DFT results

PET-MAD-S 1.6 (machine-learned potential) run on Ba6SeSTe4 [C2/m] (remark: without LO-TO splitting) finished: highest zone-center phonon frequency = 173 cm-1